* Si-site vacancy in the interface region of SiO₂ on a 4H-SiC(11̄00) substrate, 5.5 Å into the 4H-SiC from interface 1, at a site bonded to 4 C: HSE06 (remark: one site in one model; the defect moves or rebonds away from this site; this method missed its lab check) effective correlation energy U (charge +1) 0.80 eV, effective correlation energy U (charge 0) 0.21 eV, effective correlation energy U (charge -1) 0.24 eV
* missing O atom near the interface of a HfO₂ film on GaAs(110), 0.8 Å into the amorphous HfO2 from interface 1, the upper (110) face of GaAs against HfO2, at a site bonded to 1 Ga + 2 Hf: TASK (remark: one site in one model; a lower structure may be missing; the same calculation in HSE06 missed its lab check) effective correlation energy U (charge +1) -0.12 eV
* interstitial O near the interface of amorphous HfO2 on amorphous Al2O3, 1.8 Å into the amorphous HfO2 from interface 1, bonded to 2 Al + 1 O at charge +2, bonded to 4 Al at charge -2: TASK (remark: one site in one model; the defect moves or rebonds away from this site; its depth differs with its charge; the same calculation in HSE06 missed its lab check) effective correlation energy U (charge +1) 0.20 eV